Calculated properties

## gaseous Si(OMe)3(OCH2CF3), name: trimethoxy(2,2,2-trifluoroethoxy)silane
binary-encounter-Bethe (BEB) theory on G0W0 levels//ωB97X-D3(BJ) results
remark: not checked against measurements
total electron ionization cross section at 12 eV: 0.159 Å²
total electron ionization cross section at 15 eV: 1.62 Å²
total electron ionization cross section at 20 eV: 5.99 Å²
total electron ionization cross section at 30 eV: 14.0 Å²
total electron ionization cross section at 50 eV: 22.0 Å²
total electron ionization cross section at 70 eV: 24.7 Å²

## gaseous SiN, name: silicon mononitride
binary-encounter-Bethe (BEB) theory on G0W0 levels//ωB97X-D3(BJ) results
remark: not checked against measurements
total electron ionization cross section at 12 eV: 0.326 Å²
total electron ionization cross section at 15 eV: 1.19 Å²
total electron ionization cross section at 20 eV: 2.54 Å²
total electron ionization cross section at 30 eV: 4.16 Å²
total electron ionization cross section at 50 eV: 5.27 Å²
total electron ionization cross section at 70 eV: 5.39 Å²

## gaseous SnH3(OSiMe3), name: trihydrido(trimethylsiloxo)tin
binary-encounter-Bethe (BEB) theory on G0W0 levels//ωB97X-D3(BJ) results
remark: not checked against measurements
total electron ionization cross section at 12 eV: 0.454 Å²
total electron ionization cross section at 15 eV: 2.58 Å²
total electron ionization cross section at 20 eV: 7.42 Å²
total electron ionization cross section at 30 eV: 14.0 Å²
total electron ionization cross section at 50 eV: 18.9 Å²
total electron ionization cross section at 70 eV: 19.7 Å²

## gaseous MoO2Cl2(OMe2), name: dichloro(dimethyl ether)dioxomolybdenum
binary-encounter-Bethe (BEB) theory on G0W0 levels//ωB97X-D3(BJ) results
remark: not checked against measurements
total electron ionization cross section at 12 eV: 0.134 Å²
total electron ionization cross section at 15 eV: 2.05 Å²
total electron ionization cross section at 20 eV: 6.74 Å²
total electron ionization cross section at 30 eV: 13.6 Å²
total electron ionization cross section at 50 eV: 19.7 Å²
total electron ionization cross section at 70 eV: 21.4 Å²

## gaseous NFCl2, name: dichlorofluoroamine
binary-encounter-Bethe (BEB) theory on G0W0 levels//ωB97X-D3(BJ) results
remark: not checked against measurements
total electron ionization cross section at 12 eV: 0.0502 Å²
total electron ionization cross section at 15 eV: 0.818 Å²
total electron ionization cross section at 20 eV: 2.65 Å²
total electron ionization cross section at 30 eV: 5.56 Å²
total electron ionization cross section at 50 eV: 8.31 Å²
total electron ionization cross section at 70 eV: 9.09 Å²

## gaseous H3PO4, name: phosphoric acid
binary-encounter-Bethe (BEB) theory on G0W0 levels//ωB97X-D3(BJ) results
remark: not checked against measurements
total electron ionization cross section at 12 eV: 0.0318 Å²
total electron ionization cross section at 15 eV: 0.573 Å²
total electron ionization cross section at 20 eV: 2.27 Å²
total electron ionization cross section at 30 eV: 5.30 Å²
total electron ionization cross section at 50 eV: 8.42 Å²
total electron ionization cross section at 70 eV: 9.52 Å²

## gaseous CrO2Me2, name: dimethyldioxochromium
binary-encounter-Bethe (BEB) theory on G0W0 levels//ωB97X-D3(BJ) results
remark: not checked against measurements
total electron ionization cross section at 12 eV: 0.144 Å²
total electron ionization cross section at 15 eV: 1.14 Å²
total electron ionization cross section at 20 eV: 3.88 Å²
total electron ionization cross section at 30 eV: 7.85 Å²
total electron ionization cross section at 50 eV: 11.5 Å²
total electron ionization cross section at 70 eV: 12.6 Å²

## gaseous CrO2Br, name: bromodioxochromium
binary-encounter-Bethe (BEB) theory on Hartree-Fock orbitals with an ωB97M-V threshold results
remark: not checked against measurements; its ionization threshold is unsure
total electron ionization cross section at 12 eV: 0.174 Å²

## gaseous C2F2, name: difluoroacetylene
binary-encounter-Bethe (BEB) theory on G0W0 levels//ωB97X-D3(BJ) results
remark: not checked against measurements
total electron ionization cross section at 12 eV: 0.0863 Å²
total electron ionization cross section at 15 eV: 0.524 Å²
total electron ionization cross section at 20 eV: 1.27 Å²
total electron ionization cross section at 30 eV: 2.95 Å²
total electron ionization cross section at 50 eV: 4.75 Å²
total electron ionization cross section at 70 eV: 5.44 Å²

## gaseous ReO2Cl3, name: trichlorodioxorhenium
binary-encounter-Bethe (BEB) theory on G0W0 levels//ωB97X-D3(BJ) results
remark: not checked against measurements
total electron ionization cross section at 12 eV: 0.0934 Å²
total electron ionization cross section at 15 eV: 1.79 Å²
total electron ionization cross section at 20 eV: 5.65 Å²
total electron ionization cross section at 30 eV: 11.1 Å²
total electron ionization cross section at 50 eV: 15.9 Å²
total electron ionization cross section at 70 eV: 17.0 Å²

## gaseous PH(CF3), name: hydrido(trifluoromethyl)phosphorus
binary-encounter-Bethe (BEB) theory on G0W0 levels//ωB97X-D3(BJ) results
remark: not checked against measurements
total electron ionization cross section at 12 eV: 0.133 Å²
total electron ionization cross section at 15 eV: 0.673 Å²
total electron ionization cross section at 20 eV: 2.02 Å²
total electron ionization cross section at 30 eV: 4.68 Å²
total electron ionization cross section at 50 eV: 7.30 Å²
total electron ionization cross section at 70 eV: 8.23 Å²

## gaseous ZrOBr2, name: dibromooxozirconium
binary-encounter-Bethe (BEB) theory on G0W0 levels//ωB97X-D3(BJ) results
remark: not checked against measurements
total electron ionization cross section at 12 eV: 0.467 Å²
total electron ionization cross section at 15 eV: 2.90 Å²
total electron ionization cross section at 20 eV: 6.44 Å²
total electron ionization cross section at 30 eV: 10.7 Å²
total electron ionization cross section at 50 eV: 13.7 Å²
total electron ionization cross section at 70 eV: 14.2 Å²

## gaseous ScCl2Br, name: bromodichloroscandium
binary-encounter-Bethe (BEB) theory on G0W0 levels//ωB97X-D3(BJ) results
remark: not checked against measurements
total electron ionization cross section at 12 eV: 0.196 Å²
total electron ionization cross section at 15 eV: 2.57 Å²
total electron ionization cross section at 20 eV: 6.32 Å²
total electron ionization cross section at 30 eV: 10.8 Å²
total electron ionization cross section at 50 eV: 14.0 Å²
total electron ionization cross section at 70 eV: 14.4 Å²

## gaseous PtOF2, name: difluorooxoplatinum
binary-encounter-Bethe (BEB) theory on G0W0 levels//ωB97X-D3(BJ) results
remark: not checked against measurements
total electron ionization cross section at 12 eV: 0.0203 Å²
total electron ionization cross section at 15 eV: 0.491 Å²
total electron ionization cross section at 20 eV: 2.17 Å²
total electron ionization cross section at 30 eV: 5.03 Å²
total electron ionization cross section at 50 eV: 7.85 Å²
total electron ionization cross section at 70 eV: 8.90 Å²

## gaseous WCl5(NCO), name: pentachloro(isocyanato)tungsten
binary-encounter-Bethe (BEB) theory on G0W0 levels//ωB97X-D3(BJ) results
remark: not checked against measurements
total electron ionization cross section at 12 eV: 0.379 Å²
total electron ionization cross section at 15 eV: 3.43 Å²
total electron ionization cross section at 20 eV: 9.66 Å²
total electron ionization cross section at 30 eV: 18.1 Å²
total electron ionization cross section at 50 eV: 24.9 Å²
total electron ionization cross section at 70 eV: 26.3 Å²

## gaseous BH3(NMe3), name: trihydrido(trimethylamine)boron
binary-encounter-Bethe (BEB) theory on G0W0 levels//ωB97X-D3(BJ) results
remark: not checked against measurements
total electron ionization cross section at 12 eV: 0.462 Å²
total electron ionization cross section at 15 eV: 1.75 Å²
total electron ionization cross section at 20 eV: 5.04 Å²
total electron ionization cross section at 30 eV: 9.91 Å²
total electron ionization cross section at 50 eV: 13.8 Å²
total electron ionization cross section at 70 eV: 14.6 Å²